Q: What does LDA give for KNaCa2F2Br4 [#38] (remark: doubtful: it includes the strain energy of another functional's geometry)?
A: The formation energy per atom is -2.6 eV per atom.

Q: What does SevenNet-l3i5 (machine-learned potential) give for Mg2ZnCdTe4 [#6] ((001) plane strained biaxially by +1.2%)?
A: The strain-induced change in total energy is 1.598 meV/atom and the average in-plane normal stress (+ tensile, − compressive) is 0.628 GPa.